[HSE] Ga4TeSeS2, Br_Se in a sheet, 1 in every 4 substituted: calculated widest gap in the density of states around E_F = 2.171 eV, calculated HOMO-LUMO energy gap ΔE_HL = 0.000 eV
[HSE12] cubic TiMnCoSn (space group F-43m): calculated widest gap in the density of states around E_F = 1.359 eV, calculated HOMO-LUMO energy gap ΔE_HL = 1.359 eV